We ran r²SCAN molecular dynamics on the recoil ejection of SiCl from the surface of surface obtained by adding 3.4 HCl units per nm² to clean Si(100) with p(2×2) dimer buckling (10.13 eV center-of-mass recoil of SiCl along the outward normal, with its Si atom 1.95 Å below the highest atom and 3 Si-Si bonds to the substrate, cell area 1.18 nm², T = 0 K, one trajectory) and found that its peak restoring force F_max on SiCl is 4.95 eV/Å, its increase in SiCl height at maximum force F_max is 1.18 Å, its polar emission angle of SiCl on clearing the surface is 24 °, its parallel kinetic energy E∥ of SiCl on clearing the surface is 0.14 eV, its kinetic energy of SiCl in its center-of-mass frame as it clears the surface is 0.34 eV and its slab kinetic energy as SiCl clears the surface is 1.16 eV.